Simulation summary

Calculations on solute Ag atoms in tantalum carbide (TaC) in Fm-3m (rich limits set by the pure elements or spontaneous vacancies, ignoring other compounds) with PBEsol on r2SCAN geometries (remark: not checked against measurements) yield an activation energy for interstitial diffusion at equilibrium under Ta-rich conditions, referenced to the most stable site of 8.49 eV and an activation energy for interstitial diffusion at equilibrium under C-rich conditions, referenced to the most stable site of 8.92 eV. With transition-state theory on rev-vdW-DF2 on r2SCAN+rVV10 geometries, we obtain for one Kr atom in glassy Si3N4 (remark: not checked against measurements; a learned potential made the glass; uncertain by an order of magnitude or more; a real film may be far more permeable; in some cells a lower path may be missing) a base-10 logarithm of the dilute-gas permeability P in mol/(m s Pa) at 25 °C, median across 5 cells of -161.4, a base-10 logarithm of the dilute-gas permeability P in mol/(m s Pa) at 200 °C, median across 5 cells of -107.2, a base-10 logarithm of the dilute-gas permeability P in mol/(m s Pa) at 400 °C, median across 5 cells of -79.8 and a base-10 logarithm of the dilute-gas permeability P in mol/(m s Pa) at 900 °C, median across 5 cells of -52.1. Calculations on the reaction Al(N(CH3)2)* → Al* + N(CH3)2* on Al/Sc-terminated Al3Sc(111) with harmonic transition-state theory on RPBE//rev-vdW-DF2 yield a log10(k1/s⁻¹), forward step, T = 200 °C of 3.5, a log10(k1/s⁻¹), forward step, T = 300 °C of 5.0, a log10(k1/s⁻¹), forward step, T = 400 °C of 6.1 and a log10 of the reverse rate constant in s⁻¹ at 300 °C, per site at unit coverages of 10.5. Calculations on the reaction SiH2Cl2(g) → SiH2Cl* + Cl* (dissociative adsorption) at the two atoms of one dimer (bare Si and bare Si) on hydrogen-covered Si(001)-(2×1) surface, apart from the reaction site, with one arsenic atom in the nearest equivalent top-layer site that has no bond to the reaction site (no H on As, 2.36 nm² cell) with r2SCAN+rVV10 (remark: this method missed its lab check on barriers) yield an activation barrier from the adsorbed state of 0.06 eV, a transition-state energy relative to the separated reactants of -0.36 eV, an activation energy for the back reaction of 2.07 eV and an effective energy barrier (largest climb from any state to any later state on the path) of 0.06 eV. With r2SCAN, we obtain for the 14 O atoms (those within 4 Å of the defect) at an O vacancy (charge 0; the missing O was bonded to 1 In, 1 Ga and 1 Zn; nearest metals Zn at 1.6 Å, Ga at 1.9 Å, In at 1.9 Å, Ga at 2.6 Å and Ga at 3.0 Å) in non-crystalline InGaZnO4 (remark: not checked against measurements; a learned potential made the glass) an initial-state ⟨EB(defect) − EB(no defect)⟩ for the O 1s level of the same atoms of -0.08 eV. Calculations on gaseous PdO(OH)⁺ (triplet, cation of: hydroxooxopalladium) with ωB97X-D3(BJ) yield a minimum center–ligand bond length r(Pd–O) of 1.769 Å, a longest Pd–O distance from the central atom to a ligand of 2.024 Å and a ∠O–Pd–O of 177 deg. Calculations on the HBr/wurtzite ZnO(10-10) adsorption system, fluorinated surface with 11.9 fluorine atoms/nm² (coverage 0.75 per nm², reacted: split into Br (on Zn) and H (on O), 1 Br-H bond opened) with HSE06-D3//r2SCAN+rVV10 (remark: not checked against measurements; the surface is metastable, as it has a lower form; other products may be lower) yield an E_ads for reactive adsorption from the gas phase (negative if exothermic) of -1.41 eV. With r2SCAN+rVV10, we obtain for the band of the O-H stretch of OH bonded to Ru and Si (one mode per cell) at the reacting site after the step O-H* + RuCp2 → O-Ru(C5H5)* + CpH on alpha-cristobalite SiO2 (101) surface carrying 4.9 × 10¹⁴ single silanols/cm² (1.6 nm² cell) (remark: the product may have lower forms) a mean bond distance of the stretching bonds of 0.963 Å and a Cartesian harmonic force constant k coupling the two atoms along their bond of 48.7 eV/Å². Calculations on hydrolysis of the B–O bond in the B2O3 cluster model B(OH)2-OB(OH)2 by H2O in aqueous solution (3 further explicit waters, in pure water, associative path) with ωB97M-V/SMD//B3LYP-D4 (remark: this method missed its lab check) yield a ΔE(IM3, adduct) relative to separated reactants of -1.6 kJ mol⁻¹, an electronic energy ΔE of transition state 4 (B–O bond rupture) referenced to the free reactants of -1.7 kJ mol⁻¹ and an electronic energy ΔE of the product complex referenced to the free reactants of -39.9 kJ mol⁻¹. With transition-state theory on optB88-vdW//r2SCAN+rVV10, we obtain for the reaction CH3S* + H* → MeSH at a full inhibitor layer of methanethiol (bound by MeSH + OH* → CH3S* + H2O; 4.5 per nm²) on a-Al2O3 (7.2 OH/nm²) (1.11 nm² cell) (remark: r2SCAN+rVV10 missed its lab check on layers' densities and losses; an unconfirmed saddle; one patch of a glass that a learned potential made; the slab has a lower form; with estimated vibrations) an Arrhenius parameter Ea for the forward rate constant at 250 °C of 0.95 eV, a log10 k_fwd (k_fwd in s⁻¹) at 250 °C of 4.3 and a log10 of the rate constant of the reverse reaction in s⁻¹ at 250 °C of 11.5. Calculations on m-phase HfO2 (P21/c) containing gallium at 12.5% and niobium at 12.5% of all cations (stress-free, one quasi-random Hf24Ga4Nb4O64 cell) with LDA (remark: not checked against measurements) yield a shortest axis of the pseudocubic unit cell of 5.008 Å, an intermediate pseudo-cubic cell parameter of 5.064 Å and a largest pseudocubic lattice parameter of 5.218 Å. Calculations on the non-polar Pbcn phase of HfO2 with 3.12% of the cations replaced by In and 3.12% by Ta (stress-free, one quasi-random Hf30InTaO64 cell) with r2SCAN (remark: not checked against measurements) yield a shortest axis of the pseudocubic unit cell of 4.901 Å, an intermediate pseudo-cubic cell parameter of 5.221 Å and a largest pseudocubic lattice parameter of 5.742 Å.